When the V_Ti–F complex in Al1 N2 Ti1 (#141) is calculated with RPBE on rescaled r2SCAN geometries (remark: not checked against measurements; the lone vacancy reconstructs, with one Al atom moved from its own site to a site of Ti), the log10 of the vacancies per host atom needed to trap half of the F (100 °C) is -14.8, the log10 of the vacancies per host atom needed to trap half of the F (400 °C) is -8.3 and the log10 of the vacancies per host atom needed to trap half of the F (800 °C) is -5.3.

We ran PBEsol on rescaled r2SCAN geometries on F trapped at a vacancy of Ta in TaN (P-6m2) (remark: not checked against measurements) and found that its log10 of the vacancies per host atom needed to trap half of the F (100 °C) is -48.9, its log10 of the vacancies per host atom needed to trap half of the F (400 °C) is -27.5 and its log10 of the vacancies per host atom needed to trap half of the F (800 °C) is -17.6.